Computed values

Calculations on Nb₄CoGe in P4/mcc (spin-orbit: if heavy) with isotropic Eliashberg theory in r2SCAN yield a r2SCAN superconducting transition temperature from isotropic Eliashberg theory including any spin-orbit correction of 3.6 K.

With r2SCAN with the coupling to phonons, we obtain for trigonal BaSi2 in P-3m1 a r2SCAN electronic specific heat coefficient γ, including any spin-orbit correction of 2.67 mJ/(mol K²).

Calculations on HgZnGa₄O₈ in F4̄3m with r²SCAN yield a mass density of 7.22 g cm⁻³, a ΔE vs. competing phases of 49 meV per atom and an atomisation energy per atom of 4.33 eV/atom.

With Boltzmann equation in r2SCAN, we obtain for Cu₂MgSnSe₄ in I4̄ a coherence fraction κC/(κP + κC) at 300 K from r2SCAN BTE calculations of 2.05 %, a ratio of κL in the most conductive direction to that in the least conductive at 300 K (Boltzmann transport, r²SCAN) of 1.05, a lowest directional κL at 300 K (r2SCAN, phonon BTE) of 4.47 W/mK, a mean fractional phonon linewidth ⟨Γ/ω⟩ at T = 300 K from r²SCAN of 2.3 % and a κl,avg (300 K, phonon BTE, r2SCAN) of 4.55 W/mK.

With G0W0 with spin-orbit coupling, we obtain for NbWONI₄ in P1 a calculated band gap Eg of 2.3 eV.

With Boltzmann equation in PET-MAD, on a structure that the potential relaxed and DFT didn't, we obtain for NaCuO₂ in C2/m (temperature: 300) a relative weight of the Wigner coherence term in κ_lat at 300 K (BTE with an ML interatomic potential) of 1.55 %, a MLIP-BTE ratio of four-phonon to total scattering for heat-conducting modes at T = 300 K of 14.9 %, a phonon mean free path at 50% cumulative lattice thermal conductivity at 300 K (BTE, machine-learning potential) of 25.2 nm, a 300 K lattice thermal conductivity (LTC) along a from the Peierls–Boltzmann equation using a machine-learned potential of 5.67 W/mK, a κ_lat along the b axis at 300 K from the phonon Boltzmann equation with a machine-learned potential of 34.88 W/mK and a lattice thermal conductivity along the c axis at 300 K (BTE, MLIP) of 7.57 W/mK.

With HSE06, with r2SCAN's spin-orbit correction, we obtain for RbCeCuSe₃ in Cmcm a calculated bandgap of the photodiode absorber of 1.55 eV.

Calculations on ZnInGaGeAs₄ in Pc with HSE06 yield a calculated band gap Eg of 0.9 eV.